crystal  symmetry  case  method  remark  result
one H sitting in an O vacancy of amorphous Sn-Zn oxide having Sn:Zn = 1:1  -  E<sub>F</sub> at the CBM, chemical potentials referenced to ½O<sub>2</sub> and ½H<sub>2</sub>  HSE06 (relaxed in HSE06)  a learned potential made the glass; not checked against measurements; some of its traps are shallow in r2SCAN, and may ionise in a larger cell  standard deviation of the formation energy over sites, charge state -1 0.48 eV
a-InZnO (In:Zn = 1:3)  -  O atom (of a hydroxyl; neighbours Zn at 1.99 Å (which has 4 O), Zn at 1.99 Å (3 O), Zn at 2.25 Å (4 O); H at 0.993 Å; 0.99 Å from the defect) at an O vacancy holding two H (charge +2; as one H on metal and a hydroxyl; the missing O was bonded to 4 Zn; nearest metals Zn at 1.9 Å, Zn at 1.9 Å, Zn at 2.1 Å, Zn at 3.2 Å and Zn at 3.4 Å)  r2SCAN meta-GGA  not checked against measurements; a learned potential made the glass; without the cell's charged background, about 0.2 eV higher per unit of positive charge; with the core hole its sign may differ  O 1s binding energy shift without final-state effects, relative to the O average in the defect-free film 1.26 eV; ΔE<sub>B</sub>(O 1s, initial state) with respect to the same site in the defect-free cell 1.43 eV
Ru(0001), with a quarter layer of O in hcp hollows (2×2)  -  band of the antisymmetric deformation of CH3 bonded to N (mixed with the umbrella of CH3 bonded to N; the higher in wavenumber of 2 such; 16 modes per cell) at the reacting site after the step Hf(NMe2)4 → Hf(NMe2)3* + NMe2*, 1.0 nm² cell  DFT (PBEsol)  not checked against measurements; the product may have lower forms  I<sub>IR</sub> per cell (E ⊥ surface) 13 km/mol
cubic Y<sub>2</sub>O<sub>3</sub>  Ia-3  yttrium-site iron, 6-fold O-coordinated Y site, mean distance 2.28 Å, total magnetic moment 4 μB for q = +1 and 5 μB for q = 0  HSE06 hybrid DFT  such values missed their lab check  PL FWHM (0 K, electron capture, initial charge +1) 0.64 eV
B–O bond cleavage in B(OH)<sub>2</sub>-OSi(OH)<sub>3</sub> (a borosilicate glass cluster model) by HF in aqueous solution  -  microsolvated by 2 extra waters, 1 mol/L etchant, associative route  PBE0-D3(BJ)/SMD//B3LYP-D4  this method missed its lab check; the change with temperature is unreliable  decadic logarithm of the Eyring–Polanyi rate per bond in s⁻¹ at 80 °C with etchant at 1 mol dm⁻³ 2.7
[Sb(H<sub>3</sub>SiO<sub>4</sub>)<sub>2</sub>(OH)(H<sub>2</sub>O)] in water  -  seesaw, singlet, ligand bound by 2 O, protonated at O ×6; ligand, in any protonation state: silicate  ωB97M-V/SMD//B3LYP-D4 with no outer waters  -  minimum WBI(Sb–O, ligand) 0.59; greatest Sb–O bond order (Wiberg) to the ligand 0.62; WBI of the Sb–O(hydroxide) bond 0.67; Wiberg index of the antimony–water bond 0.16
amorphous Ga-Zn oxide (Ga:Zn = 2:1)  -  Zn atom (bonded to 5 O at 1.95 to 2.14 Å), defect-free, quenched sample 6  HSE06 on r2SCAN geometries  such values missed their lab check; a learned potential made the glass  ⁶⁷Zn quadrupolar coupling constant C_Q 22.4 MHz
a 5-atom Sb cluster on Al(111)  -  unreacted with the surface  RPBE  the same calculation in r2SCAN+rVV10 missed its lab check  heaped or upright form energy, taken relative to the flat-lying form 0.30 eV
Al<sub>7</sub>BN<sub>8</sub>  Cm  nitrogen-site arsenic, ordered alloy structure, 2a position with a local environment of 1 B and 3 Al, site–neighbour distances averaging 1.83 Å  DD-RSH-CAM  -  (+2/0) thermodynamic transition level above the valence band edge 2.03 eV; (+2/0) thermodynamic transition level below the conduction band edge 3.87 eV
TiAlN<sub>2</sub>  I4<sub>1</sub>/amd  Cl<sub>i</sub> diffusion, stable configuration: substitutional Cl on the N sublattice plus the ejected N atom  r2SCAN+rVV10 on rescaled r2SCAN geometries  not checked against measurements; the small cell strains the interstitial, raising its energy; the small cell strains the saddle, raising its energy; a lower path may have been missed  migration barrier for 3D diffusion without ZPE correction 4.00 eV; migration energy E<sub>m</sub> for three-dimensional diffusion including r2SCAN ZPE 4.00 eV
a-In-Sb-O (In:Sb = 5:1) containing an H_i defect  -  charge state +1, H forms a hydroxyl on an O with three In neighbours (2.18, 2.19, 2.40 Å), nearest other O 1.57 Å from H  r2SCAN meta-GGA  a learned potential made the glass; this method's wavenumbers just missed their lab check  harmonic wavenumber of the O–H stretching mode 2841 cm^-1; R_O-H 1.009 angstrom; net charge on H by Bader partitioning 0.62 e
2H-AlN  -  aluminum-site phosphorus, 0 charge state, C_3v configuration  PBEsol at r2SCAN's lattice  -  mean P–N distance (defect P to 3 N neighbours) 1.778 angstrom
LaCl3(10-10)  -  reaction La* + Cl* + CH3OH(g) → La(OCH3)* + HCl(g) at a top La atom (originally bonded to 8 Cl), 1.96 nm² cell  rev-vdW-DF2//r2SCAN+rVV10  not checked against measurements  ΔE<sub>rxn</sub> for the ligand-uptake step 0.44 eV
Ga interstitial in a-Ga<sub>2</sub>O<sub>3</sub>  -  q = +1, ensemble mean over amorphous models, lowest-energy site in each  r2SCAN meta-GGA  this method missed its lab check; a learned potential made the glass; charge or spin leaves the guest in some cells  shortest interatomic distance from Ga 1.90 angstrom
W-doped rutile GeO<sub>2</sub> (P42/mnm) with 2.08% of the Ge sites substituted (7.5×10²⁰ cm⁻³)  -  periodic array of neutral dopants, undoped r2SCAN lattice, site symmetry mmm, no SOC  TASK on r2SCAN geometries  not checked against measurements; another form is close in energy, and other methods may prefer it  rms electron–impurity matrix element times supercell volume at momentum transfer 0.62 Å⁻¹, 1.07 eV from the band edge 30 eV Å³
4H-SiC  -  defect pair of interstitial fluorine and silicon-site boron, 4H polytype, charge -1, spin 1/2, on the quasi-cubic site of Si, about C1 symmetry, nucleus: Si with 4 C at 1.80 to 1.91 Å, 1.8 Å from the atom with the most spin  DD-PBE0 on HSE06 geometries  this charge is never the stable one; the isotropic part lacks core polarization  ²⁹Si Fermi contact term -10.8 MHz; b(²⁹Si) (A∥ = a + 2b) -2.67 MHz
thermal ALD of TaSi2 on Si-terminated TaSi2(10-12) from TaH3Cp2, then SiH3Cl  -  doses: 10 Pa for 2 s then 100 Pa for 10 s, with 5 s purges  a mean-field microkinetic model on optB88-vdW//rev-vdW-DF2 (worse than guessing on published processes)  this model missed its lab check; the model has no sink for the precursor's carbon, so any that stays limits growth; saturation is unsure, as dense layers rebuild the surface; no growth of TaSi2, with solid SiC favoured; that may be false, as this functional puts deposition too far uphill  net per-cycle Si growth at 400 °C 0.00 atoms/nm²; net per-cycle Ta growth at 400 °C 0.00 atoms/nm²
AlH<sub>3</sub>F* + ZrF<sub>3</sub>* → ZrHF<sub>3</sub>* + AlH<sub>2</sub>F* on the Al-terminated (110) surface of D0₂₃ ZrAl<sub>3</sub>  -  -  harmonic transition-state theory on r2SCAN+rVV10//rev-vdW-DF2  the same calculation in rev-vdW-DF2 missed its lab check on barriers  log10 k<sub>fwd</sub> (s⁻¹ per site, unit coverages) at 200 °C 10.6; log10 k<sub>fwd</sub> (s⁻¹ per site, unit coverages) at 300 °C 11.1; log10 k<sub>fwd</sub> (s⁻¹ per site, unit coverages) at 400 °C 11.4; log10 of the reverse rate coefficient in s⁻¹ per surface site at 300 °C, for unit coverages of the reacting species 3.9
CuCl(110) facet  -  ligand transfer Cl* + Al(CH3)3 → CH3* + AlCl(CH3)2, which hands CH3 to a top Cu atom (originally bonded to 3 Cl), 1.60 nm^2 surface supercell  r2SCAN+rVV10  the whole slab distorted, so it may not be the real surface  change in zero-point energy on adsorption, before reaction 0.06 eV
amorphous In-Ga-Zn oxide (In:Ga:Zn = 2:1:2)  -  O atom (neighbours Ga at 1.82 Å (which has 4 O), Zn at 2.01 Å (4 O), In at 2.28 Å (5 O), In at 2.46 Å (6 O); 3.28 Å from the defect) at an O vacancy (charge +2; the missing O was bonded to 3 In; nearest metals In at 2.3 Å, In at 2.4 Å, In at 2.5 Å, Zn at 3.2 Å and In at 3.4 Å), 1 eV broadening, energy scale calibrated to ZnO's measured peak  LAK with a full core hole on r2SCAN geometries  not checked against measurements; a learned potential made the glass; includes a lasting rearrangement of the glass  O K-edge absorption cross section at the 1st of 2 peaks 1.15 Mb; O K-edge XANES peak height (absolute cross section, 2nd of 2 peaks) 0.68 Mb
initially bare InP(110), after adsorbing 5.4 Cl per nm²  -  removal of one surface atom as InCl3(g), 1.47 nm² cell  HSE06//r2SCAN+rVV10  not checked against measurements; a rebuilt layer, which a real surface needn't reach; an upper bound  E<sub>rem</sub>, lowest value among the sites found, any ligands sourced from the surface 3.26 eV
rhombohedral YOF  R-3m  interstitial carbon  HSE06 hybrid DFT  a lower state may be missing; the host's gap may be too narrow; this method missed its lab check  (-1/-2) thermodynamic transition level above the valence band edge 4.36 eV; (-1/-2) thermodynamic transition level below the conduction band edge 2.28 eV
gas-phase ion-pair formation e⁻ + HfCp(OMe) → Hf(OMe)⁺ + Cp⁻ + e⁻  -  -  CCSD(T)//ωB97X-D3(BJ)  not checked against measurements; spin-contaminated  reaction threshold energy from thermochemistry at 0 K 8.62 eV
CH2CH2OH adsorbed on Rh(111) precovered with 2.5 Me-amd per nm²  -  1.57 nm² cell, Me-amd: N,N'-dimethylacetamidinate  optB88-vdW//rev-vdW-DF2  the same calculation in rev-vdW-DF2 missed its lab check on clean surfaces; the clean surface's cell may differ in width  adsorption energy penalty vs. the clean surface (positive = weaker binding) 0.09 eV